First-principles data

According to r2SCAN, Ca3Cu2Zn2As4 (space group P-3m1) (at 300 K) has a median speed (heat carriers along the worst direction) of 2.1 km/s and a median lifetime (heat carriers along the worst direction) of 18 ps.
According to r2SCAN+U, Zn2Fe3CrO8 (space group R-3m) has a rms displacement along one axis at 0 K (Zn) of 0.040 Å, a rms displacement along one axis at 0 K (Fe) of 0.039 Å, a rms displacement along one axis at 0 K (Cr) of 0.036 Å and a rms displacement along one axis at 0 K (O) of 0.052 Å.